Calculated properties

Crystal; Space group; Case; Method; Remark; ΔH_f [eV/atom]
PtCoO2; R-3m; -; RPA@r2SCAN; -; -0.92
Au3Pd3Mg2; Pmm2, no. 25; superlattice, 1/1 stacking; DFT-r2SCAN; -; -0.48
CoIrSi; P4/nmm, no. 129; -; MS2; doubtful: it includes the strain energy of another functional's geometry; -0.28
HfZrCN; P-6m2; 2 + 2 superlattice; DFT-r2SCAN; -; -1.55
Pt4CoNi; P4/nmm; -; DFT-PBEsol; -; -0.08
Co3NiCa2Sr2; Pmm2, no. 25; superlattice, 1/1 stacking; BEEF-vdW; doubtful: it includes the strain energy of another functional's geometry; 0.16
Cu2As2SeS; P21/c, no. 14; superlattice, 2/2 stacking; DFT-HSE06; doubtful: it includes the strain energy of another functional's geometry; -0.24
Na2SrS2; P-3m1; -; DFT-r2SCAN; -; -1.74